[rev-vdW-DF2] adsorbed cyclo-C(CHCH₂)CHCHCHCHCH on the (321) surface of molybdenum (remark: this method missed its lab check): adsorption energy (negative values indicate binding) = -3.92 eV, ΔE_form (ref. CH₄(g) and H₂(g)) = 4.98 eV
[ωB97M-V//r²SCAN+rVV10] Mo(NtBu)2(NMe2)2 adsorbed on amorphous SiO2 with 4.1 OH per nm², intact molecule, surface coverage 0.34 nm^-2 (remark: the same calculation in r2SCAN+rVV10 missed its lab check; one small patch, and a learned potential made the glass; the surface is metastable, as it has a lower form; at best metastable, as a reacted form is lower in r2SCAN+rVV10): E_ads (negative for stable adsorption) = -1.31 eV
[ωB97M-V//r²SCAN+rVV10] InCp adsorbed on hydroxylated α-Al2O3(0001), with 15.3 bridging OH per nm², intact molecule, surface coverage 0.73 nm^-2 (remark: not checked against measurements): E_ads (negative for stable adsorption) = -0.61 eV
[RPA@PBEsol//r²SCAN+rVV10] aniline adsorbed on hydroxylated monoclinic HfO2(-111), with 2.3 terminal OH and 2.3 bridging OH per nm², coverage 0.76 per nm², intact (remark: not checked against measurements): E_ads (negative for stable adsorption) = -1.59 eV
[RPBE-D3//r²SCAN+rVV10] Zr(NEtMe)4 adsorbed on Si(100)-(2×1), with one H on each dimer atom, coverage 0.42 per nm², intact (remark: not checked against measurements): E_ads (negative for stable adsorption) = -0.64 eV